Calculated properties

Crystal  Symmetry  System  Functional  Result
La3LuTe2SeS  Pm  -  MACE-MPA-0 (machine-learned potential)  formation energy -1.75 eV/atom
GdCu₂  Imma  biaxial ε∥ = +3%, (001) plane  GGA-PBEsol  density of states within about 0.2 eV of the Fermi level 0.705 states/eV per atom; spin polarisation near the Fermi level -9.07 %; largest spin moment on one atom 7.015 μB; energy relative to the unstrained cell 9.663 meV/atom; mean in-plane stress, positive in tension 2.955 GPa